Computed values

Crystal, Space group, System, Functional, Remark, Formation energy [eV per atom], measured
Rb2TeO4, I4/mmm, -, DFT (r2SCAN), -, -1.5, -
Mn2RuSi, F-43m, -, DFT (r2SCAN), "doubtful: the run may have ended in a false, metastable or unconverged electronic or spin state", -0.3, -
Ga7As6Bi, I-4m2, -, DFT-PBEsol, -, -0.2, -
AgLiHgSiSe4, I-4, -, SevenNet-l3i5 (machine-learned potential), -, -0.5, -
BaCaNi2Ru2Ge4, C222, -, DFT-PBEsol, -, -0.5, -
Hf2PtS6, P-3m1, -, r2SCAN+D3(BJ), -, -1.4, -
MgMo2Au3, P4/mmm, -, r2SCAN+SOC, -, 0.0, -
MgCuP, P4/nmm, -, DFT-PBEsol, -, -0.5, -
Co2AgSi2, P4/mbm, -, LAK, doubtful: it includes the strain energy of another functional's geometry, 0.0, -
MgIn2GeN4, I-42m, -, vdW-DF2, -, -0.2, -
Zr2RuVN4, P3m1, -, DFT-PBEsol, -, -0.9, -
TaCo3, I4/mmm, -, DFT (r2SCAN), -, 0.0, -
gamma-MgH2, Pbcn, initial structure: Pbcn, DFT (r2SCAN), -, -0.3, MgH2 (P42/mnm): formation enthalpy -75.3 kJ/mol (298.15 K)
Ag2ZnGeS4, Pc, -, DFT-PBEsol, -, -0.4, Ag2ZnGeS4 (phase not stated): formation enthalpy -449.2 kJ/mol (298 K)
Li4NI, R-3m, -, PET-MAD-S 1.6 (machine-learned potential), -, -0.8, -
CaZn2SO6, R-3, -, r2SCAN+D3(BJ), -, -1.7, -